DFT results

## Mo(110) (bare) versus β-phase Si3N4(0001) terminated by OH at 6.0 per nm² and NH at 6.0 per nm², initial uptake of MoO2Cl2 after the inhibitor (dimethylamino)trimethylsilane (100 Pa; a layer with a one-molecule gap in each cell wherever it stays), precursor at 10 Pa
transition-state theory on optB88-vdW//r²SCAN+rVV10 (no better than guessing on published processes) results
remark: r2SCAN+rVV10 missed its lab check on sticking probabilities; first steps on ideal surfaces, not a film's selectivity; the slab has a lower form; this approach missed its lab check on selectivity; uptake on Mo(110) may be too high; uptake on hydroxylated Si3N4 may be too high
decades of uptake selectivity, Mo(110) over hydroxylated Si3N4, at 250 °C: 3.1
decades of uptake selectivity, Mo(110) over hydroxylated Si3N4, at 400 °C: 3.3
decades of uptake selectivity, Mo(110) over hydroxylated Si3N4, at 550 °C: 3.4